DFT results

melt-quenched amorphous Hf0.54Al0.21Nb0.16Si0.09O1.98 was studied in r²SCAN+rVV10 (remark: a learned potential made the glass), where its mass density (ρ) equals 6.940 g cm⁻³, its Young modulus equals 134 GPa, its average cation CN equals 5.75, its average bond length d_avg equals 2.005 Å and its ΔE_form equals -3.40 eV/atom.

melt-quenched amorphous Se0.51Ge0.37As0.12 was studied in r²SCAN+rVV10 (remark: a learned potential made the glass), where its mass density (ρ) equals 4.586 g cm⁻³, its Young modulus equals 25.0 GPa, its mean coordination number (MCN) equals 2.84, its average bond length d_avg equals 2.431 Å and its ΔE_form equals -0.129 eV/atom.

Within r²SCAN+rVV10, melt-quenched amorphous ZnSnOx (Zn:Sn = 77:23) (remark: a learned potential made the glass) is found to have a mass density (ρ) of 5.877 g cm⁻³, a Young modulus of 104 GPa, an average cation CN of 4.59, an average bond length d_avg of 2.010 Å and a ΔE_form of -1.62 eV/atom.

melt-quenched amorphous B0.54Si0.22K0.15Al0.09O1.46 was studied in r²SCAN+rVV10 (remark: a learned potential made the glass), where its mass density (ρ) equals 2.142 g cm⁻³, its Young modulus equals 33.1 GPa, its average cation CN equals 4.08, its average bond length d_avg equals 1.897 Å and its ΔE_form equals -2.70 eV/atom.

melt-quenched amorphous Ti0.81Hf0.11Bi0.08O1.96 was studied in r²SCAN+rVV10 (remark: a learned potential made the glass), where its mass density (ρ) equals 5.106 g cm⁻³, its Young modulus equals 127 GPa, its average cation CN equals 5.81, its average bond length d_avg equals 2.001 Å and its ΔE_form equals -3.22 eV/atom.

Within r²SCAN, amorphous Fe75P15Si10 (remark: a learned potential made the glass) is found to have a mass density (ρ) of 6.934 g cm⁻³, a mean coordination number (MCN) of 12.1, an average bond length d_avg of 2.556 Å and a ΔE_form of -0.121 eV/atom.

melt-quenched amorphous Hf0.35Zr0.29Al0.2Ta0.16O1.98 was studied in r²SCAN+rVV10 (remark: a learned potential made the glass), where its mass density (ρ) equals 7.028 g cm⁻³, its Young modulus equals 138 GPa, its average cation CN equals 5.99, its average bond length d_avg equals 2.050 Å and its ΔE_form equals -3.48 eV/atom.

Within r²SCAN+rVV10, melt-quenched amorphous Zn0.67Ge0.17Ga0.16O1.25 (remark: a learned potential made the glass) is found to have a mass density (ρ) of 5.305 g cm⁻³, a Young modulus of 91.1 GPa, an average cation CN of 4.31, an average bond length d_avg of 1.935 Å and a ΔE_form of -1.70 eV/atom.

melt-quenched amorphous silicon boron magnesium oxynitride (B/(Si+B+Mg) = 0.05, Mg/(Si+B+Mg) = 0.05, N/(N+O) = 0.74) was studied in r²SCAN+rVV10 (remark: a learned potential made the glass), where its mass density (ρ) equals 2.908 g cm⁻³, its Young modulus equals 203 GPa, its average cation CN equals 3.99, its average bond length d_avg equals 1.732 Å and its ΔE_form equals -1.47 eV/atom.

Within r²SCAN+rVV10, melt-quenched amorphous Se0.58Si0.23Ge0.19 (remark: a learned potential made the glass) is found to have a mass density (ρ) of 3.800 g cm⁻³, a Young modulus of 19.7 GPa, a mean coordination number (MCN) of 2.82, an average bond length d_avg of 2.387 Å and a ΔE_form of -0.275 eV/atom.

melt-quenched amorphous hafnium lanthanum aluminum oxynitride (La/(Hf+La+Al) = 0.28, Al/(Hf+La+Al) = 0.14, N/(N+O) = 0.1) was studied in r²SCAN+rVV10 (remark: a learned potential made the glass), where its mass density (ρ) equals 7.650 g cm⁻³, its Young modulus equals 111 GPa, its average cation CN equals 6.02, its average bond length d_avg equals 2.200 Å and its ΔE_form equals -3.46 eV/atom.

a-Fe0.83P0.12Ga0.05 was studied in r²SCAN (remark: a learned potential made the glass), where its mass density (ρ) equals 7.338 g cm⁻³, its mean coordination number (MCN) equals 12.4, its average bond length d_avg equals 2.579 Å and its ΔE_form equals -0.0362 eV/atom.

a-Ni0.6Co0.24Hf0.16 was studied in r²SCAN (remark: a learned potential made the glass), where its mass density (ρ) equals 10.59 g cm⁻³, its mean coordination number (MCN) equals 12.2, its average bond length d_avg equals 2.574 Å and its ΔE_form equals -0.145 eV/atom.

melt-quenched amorphous Se0.78Ag0.11Ga0.11 was studied in r²SCAN+rVV10 (remark: a learned potential made the glass), where its mass density (ρ) equals 4.966 g cm⁻³, its Young modulus equals 20.9 GPa, its average bond length d_avg equals 2.496 Å and its ΔE_form equals -0.106 eV/atom.

amorphous Hf54Si27Zr19 oxide was studied in r²SCAN+rVV10 (remark: a learned potential made the glass), where its mass density (ρ) equals 6.593 g cm⁻³, its Young modulus equals 104 GPa, its average cation CN equals 5.63, its average bond length d_avg equals 2.016 Å and its ΔE_form equals -3.46 eV/atom.

Within r²SCAN+rVV10, melt-quenched amorphous Si0.54Zn0.34Ge0.12O1.66 (remark: a learned potential made the glass) is found to have a mass density (ρ) of 3.351 g cm⁻³, a Young modulus of 69.2 GPa, an average cation CN of 4.10, an average bond length d_avg of 1.765 Å and a ΔE_form of -2.43 eV/atom.

Within r²SCAN+rVV10, amorphous Zr86Hf14 oxide (remark: a learned potential made the glass) is found to have a mass density (ρ) of 6.056 g cm⁻³, a Young modulus of 142 GPa, an average cation CN of 6.53, an average bond length d_avg of 2.129 Å and a ΔE_form of -3.67 eV/atom.

melt-quenched amorphous hafnium yttrium oxynitride (Y/(Hf+Y) = 0.47, N/(N+O) = 0.1) was studied in r²SCAN+rVV10 (remark: a learned potential made the glass), where its mass density (ρ) equals 7.496 g cm⁻³, its Young modulus equals 128 GPa, its average cation CN equals 6.25, its average bond length d_avg equals 2.203 Å and its ΔE_form equals -3.57 eV/atom.

melt-quenched amorphous hafnium magnesium oxynitride (Mg/(Hf+Mg) = 0.16, N/(N+O) = 0.21) was studied in r²SCAN+rVV10 (remark: a learned potential made the glass), where its mass density (ρ) equals 8.946 g cm⁻³, its Young modulus equals 149 GPa, its average cation CN equals 5.87, its average bond length d_avg equals 2.105 Å and its ΔE_form equals -3.18 eV/atom.

melt-quenched amorphous Se0.59Sb0.28Ge0.13 was studied in r²SCAN+rVV10 (remark: a learned potential made the glass), where its mass density (ρ) equals 4.922 g cm⁻³, its Young modulus equals 19.1 GPa, its mean coordination number (MCN) equals 2.59, its average bond length d_avg equals 2.557 Å and its ΔE_form equals -0.182 eV/atom.

Within r²SCAN+rVV10, melt-quenched amorphous Te0.52Sb0.2In0.18S0.1 (remark: a learned potential made the glass) is found to have a mass density (ρ) of 5.591 g cm⁻³, a Young modulus of 22.7 GPa, a mean coordination number (MCN) of 2.99, an average bond length d_avg of 2.819 Å and a ΔE_form of -0.181 eV/atom.

Within r²SCAN+rVV10, melt-quenched amorphous Se0.75Ge0.15Te0.1 (remark: a learned potential made the glass) is found to have a mass density (ρ) of 4.399 g cm⁻³, a Young modulus of 13.5 GPa, a mean coordination number (MCN) of 2.32, an average bond length d_avg of 2.411 Å and a ΔE_form of -0.0442 eV/atom.

amorphous Zr73Al27 was studied in r²SCAN (remark: a learned potential made the glass), where its mass density (ρ) equals 5.734 g cm⁻³, its mean coordination number (MCN) equals 12.1, its average bond length d_avg equals 3.117 Å and its ΔE_form equals -0.164 eV/atom.

Within r²SCAN+rVV10, a-(Sc$_{2}$O$_{3}$)$_{0.279}$(Al$_{2}$O$_{3}$)$_{0.271}$(HfO$_{2}$)$_{0.45}$ (remark: a learned potential made the glass) is found to have a mass density (ρ) of 5.529 g cm⁻³, a Young modulus of 142 GPa, an average cation CN of 5.65, an average bond length d_avg of 2.026 Å and a ΔE_form of -3.58 eV/atom.